Calculated properties

According to r2SCAN+rVV10, La4Bi3N2 [C2/m] has a reflectance dip wavelength of 720 nm and a reflectance at the dip of 28 %.
According to r2SCAN+rVV10, RbLiScBr5 [C2/c] has an energy above hull (E_hull) of 43 meV/atom, a cohesive energy per atom of 3.65 eV per atom and a theoretical density of 3.54 g/cm³.
At the r2SCAN+U+rVV10 level, CuNiI4 [C2] shows a ⟨q_Bader⟩(Cu) of 0.40 e, a ⟨q_Bader⟩(Ni) of 0.71 e and a ⟨q_Bader⟩(I) of -0.28 e.
At the DFT (r2SCAN) level, HfZrGa2 [Amm2] shows an intraband plasma frequency of 4.23 eV, an rms Fermi velocity ⟨v_F²⟩^(1/2) of 5.14 ×10⁵ m/s, an interconnect figure of merit ρλ of 14.4 ×10⁻¹⁶ Ω m², a lowest plasma frequency ωp of 3.04 eV, a largest principal plasma frequency of 5.62 eV and a product of bulk resistivity and mean free path (ρ0λ) along the optimal axis of 7.78 ×10⁻¹⁶ Ω m².
At the DFT (r2SCAN) level, Y(CN2)F [P2_1/m] shows an electron effective mass for density of states calculations of 1.6 m_e, an effective density of states for electrons at room temperature of 4.9e+19 cm⁻³, an energy separation to the next conduction band of 0.62 eV, a mh of 0.92 m_e, a mh* (DOS) of 2.4 m_e and a valence band effective density of states Nv at room temperature of 9.4e+19 cm⁻³.
At the r2SCAN+rVV10 shifted to the HSE06 gap level, C4H8N4O2 [P-1] shows a photon energy at which the direct absorption coefficient reaches 1 μm⁻¹ of 4.90 eV, a computed blueshift of the absorption onset from the bandgap of 0.00 eV, a photon energy at which the direct absorption coefficient reaches 10 μm⁻¹ of 5.01 eV, an optical absorption coefficient for vertical transitions at a wavelength of 589 nm of 0.00 per μm and an ideal solar cell efficiency for a 0.5 μm thick absorber with direct absorption only of 0.0 %.
According to DFT (r2SCAN), Au4InSb [Cm] has an In-site Vzz of 6.95 ×10²¹ V/m², an EFG asymmetry parameter η at the In site of 0.66, an absolute value of eQV_zz/h at the indium nucleus of 130 MHz, a highest nuclear quadrupole resonance frequency of indium of 20.8 MHz, a Sb-site Vzz of -8.62 ×10²¹ V/m² and an EFG asymmetry parameter η at the Sb site of 0.68.
According to r2SCAN+rVV10, BaAlSbSe4 [P2_1/m] has a heat of formation of -1.13 eV per atom.
At the DFT (r2SCAN) level, SrPdGeO5 [C2/c] shows an energy above hull (E_hull) of 32 meV/atom, a cohesive energy per atom of 4.71 eV per atom and a theoretical density of 5.63 g/cm³.
According to DFT (r2SCAN), Y2Pt8As [Amm2] has a number of electrons in occupied 4p states per As atom of 3.5 and a centre of gravity of the occupied As 4p states with respect to the Fermi energy of -5.28 eV.
According to DFT (r2SCAN), Ba2AgAl4Si3 [P-4m2] has a heat of formation of -0.27 eV per atom.
At the DFT (r2SCAN) level, LaHfGa [P4/nmm] shows a size of the spin moment per lanthanum atom with spin-orbit interaction included of 0.18 Bohr magnetons.